When the (101) tetragonal B1 Fe2 surface [I4/mcm, tetragonal] (6.4 Å thick layer) is calculated with DFT (PBEsol), the net moment is 1.34 μB/atom.
We ran DFT (PBE) on the (001) orthorhombic C3 Ta2 V1 surface [Immm, orthorhombic] (13.8 Å thick layer) and found that its density of states within about 0.2 eV of the Fermi level is 0.586 states/eV per atom.
When a neutral zirconium-site vacancy (V$_{\mathrm{Zr}}$) in tetragonal ZrO$_{2}$ (simulation box of 24 atoms) is calculated with DFT-LDA, the largest spin moment on one atom is 0.550 μB.
When a substitutional antimony impurity at the selenium site (Sb$_{\mathrm{Se}}$) (site 1 of 3) in hexagonal Cu1 Ge1 La3 Se7 [P6$_{3}$, hexagonal] (1 of 14 replaced) is calculated with PW91, the net spin moment of the cell is 0.998 μB and the largest spin moment on one atom is 0.438 μB.